{"compound": "orthorhombic Pb4CGe3", "space_group": "No. 38", "method": "PBE", "energy of formation [eV per atom]": 0.64}